According to r2SCAN+rVV10, YSe3 [#5] has an energy above the convex hull of 67 meV/atom, a crystal binding energy relative to isolated atoms of 4.44 eV/atom and a theoretical density of 4.96 g/cm3.

According to r2SCAN+rVV10, Ba8RhAs3Cl4 [#166] has a Bader volume averaged over Ba sites of 29.9 Å³, a Bader volume averaged over Rh sites of 40.1 Å³, a Bader volume averaged over As sites of 45.0 Å³ and a Bader volume averaged over Cl sites of 36.6 Å³.

At the DFT-HSE06 level, MgMnGe2O6 [#15] shows a theoretical minimum direct band gap of 3.12 eV.

According to r2SCAN+rVV10, SrSnF4 [#129] has an elastic shear modulus of 17.9 GPa, an E-modulus of 46.3 GPa, a ν of 0.29, a theoretical density of 5.10 g/cm3, an inverse volume compressibility of 33.4 GPa and an elastic anisotropy index Aᵁ of 3.4.

At the r2SCAN+U level, NaTl2PuI6 [#146] shows an energy above the convex hull of 13 meV/atom and a theoretical density of 5.34 g/cm3.

At the r2SCAN+U level, Ru-1212 (RuGd-1212) [#127] shows a principal EFG component V_zz at the Ru site of -14.5 ×10²¹ V/m², an EFG asymmetry (Ru) of 0.00, an absolute value of eQV_zz/h at the ruthenium nucleus of 161 MHz and a highest Ru NQR frequency of 48.3 MHz.

At the DFT-r2SCAN level, Zn5In [#65] shows an unscreened Drude plasma energy of 11.82 eV, a lowest unscreened intraband plasma energy over electric-field directions of 11.59 eV, a first (lowest) plasmon energy of 11.81 eV, a Q_LSP (−ε′/ε″) at 633 nm of 3.9, an α_s (opaque sample) of 9 % and a daylight transmittance of a 10 nm film of 20 %.

At the r2SCAN+U level, Rb3ZnMn2F9 [#164] shows an effective mass of electrons of 0.49 m0.

According to DFT-r2SCAN, Y3IrAl3SnGe [P-6] has a bulk modulus of 95 GPa.

At the r2SCAN+U level, Ba3Ni2O6 [I4/mmm] (remark: metallic, and in good metals electrons carry most of the heat) shows a K/μ of 2.07, a speed of sound (longitudinal) of 5.08 km/s, a transverse acoustic velocity of 2.75 km/s, a Debye velocity of 3.07 km/s, a Debye temperature θ_D of 369 K and a minimum lattice thermal conductivity of 0.96 W/(m·K).

According to r2SCAN+rVV10, C20H28N2O4 [P-1] has a ΔE_f of -0.24 eV/atom.

According to DFT-r2SCAN, LuAg2ScO4 [#164] has a theoretical minimum direct band gap of 2.81 eV.

According to DFT-r2SCAN, LaMg2AuIn [#107] has an unscreened Drude plasma energy of 4.66 eV, a lowest unscreened intraband plasma energy over electric-field directions of 4.16 eV, a first (lowest) plasmon energy of 11.14 eV, a Q_LSP (−ε′/ε″) at 633 nm of 0.55, an α_s (opaque sample) of 35 % and a daylight transmittance of a 10 nm film of 32 %.

At the DFT-r2SCAN level, Y3Cu2Ag4 [#12] shows a C11 of 89.8 GPa, a C12 of 77.3 GPa, a C13 of 60.8 GPa, a C22 of 114 GPa, a C23 of 76.1 GPa and a C33 of 86.8 GPa.

At the DFT-r2SCAN level, BaAg2Zn [R3m] shows an absorption cross section per particle volume (C_abs/V) for a small sphere immersed in water, 400 to 700 nm of 37 μm²/μm³ and an absorption cross section per particle volume (C_abs/V) for a small sphere immersed in water, 700 to 1350 nm of 5.5 μm²/μm³.

According to DFT-r2SCAN, PtCu6Au5 [#71] has an average partial charge on platinum by Bader partitioning of -0.48 e, an average partial charge on copper by Bader partitioning of 0.36 e and an average partial charge on gold by Bader partitioning of -0.33 e.

According to DFT-r2SCAN, Eu2MnH6 [#225] has a theoretical minimum direct band gap of 0.18 eV.

According to DFT-r2SCAN, Rh3Si4 [Pnma] has an unscreened Drude plasma energy of 3.25 eV, a lowest unscreened intraband plasma energy over electric-field directions of 1.95 eV, a first (lowest) plasmon energy of 20.99 eV, an α_s (opaque sample) of 55 %, a daylight transmittance of a 10 nm film of 25 % and a hyperbolic spectral bandwidth Δ(ħω) of 0.04 eV.

At the r2SCAN+rVV10 level, Ni(ClO4)2 [R-3] shows a ΔE_f of -0.19 eV/atom.

According to DFT-r2SCAN, Sc8PSe3S4 [#166] has an absorptive part of the interband relative permittivity at 0.5 eV of 51, an absorptive part of the interband relative permittivity at 0.75 eV of 35, an absorptive part of the interband relative permittivity at 1 eV of 18, an absorptive part of the interband relative permittivity at 1.25 eV of 10, an absorptive part of the interband relative permittivity at 1.5 eV of 8.4 and an absorptive part of the interband relative permittivity at 2 eV of 4.2.

According to DFT-r2SCAN, SrAg2BSe4 [I222] has a mean interband ε″ (800–2500 nm) of 8.7.

At the r2SCAN + spin-orbit coupling level, LiRaH3 [#221] shows a SOC-corrected r2SCAN band gap of 3.07 eV.

According to DFT-r2SCAN, MgPt5Ag2 [#139] has a C11 of 237 GPa, a C12 of 174 GPa, a C13 of 154 GPa, a C33 of 231 GPa, a C44 of 76.0 GPa and a C66 of 86.4 GPa.

At the r2SCAN+U level, Rb2Ca2NpO6 [#12] shows an energy above the convex hull of 34 meV/atom and a theoretical density of 4.83 g/cm3.

At the DFT-r2SCAN level, Ca3BiO3Cl3 [#62] shows a K/μ of 2.46, a speed of sound (longitudinal) of 4.06 km/s, a transverse acoustic velocity of 2.09 km/s, a Debye velocity of 2.34 km/s, a Debye temperature θ_D of 256 K and a minimum lattice thermal conductivity of 0.62 W/(m·K).

According to DFT-r2SCAN, Hf2GaAl [Amm2] has an absolute value of eQV_zz/h at the aluminum nucleus of 5.25 MHz and a highest Al NQR frequency of 1.51 MHz.

At the DFT-HSE06 level, AgTeF6 [P-31c] shows a theoretical band gap with SOC of 0.00 eV.

According to DFT-r2SCAN, Ni2CuSb [#225] has a plasma frequency of 6.67 eV, a v_F,rms of 6.91 ×10⁵ m/s and a ρλ of 7.63 ×10⁻¹⁶ Ω m².

At the r2SCAN+rVV10 level, C14H26Cu2N4O10 [P-1] shows a C45 of -4.7 GPa, a C46 of -3.4 GPa and a C56 of -0.7 GPa.

According to r2SCAN+rVV10, PtAgSb6 [#12] has a V/N of 27.8 Å³ per atom.

According to r2SCAN+rVV10, EuBr3·6H2O [#13] has a number of electrons in occupied 1s states per H atom of 0.4, a normalized first moment of the occupied H 1s projected density of states about the VBM of -6.72 eV, a number of electrons in occupied 4p states per Br atom of 5.5 and a normalized first moment of the occupied Br 4p projected density of states about the VBM of -0.54 eV.

At the DFT-r2SCAN level, CrMn2Zn [#225] shows a volume magnetization μ_0M of 0.83 T and a spin polarisation at the Fermi level of 2 %.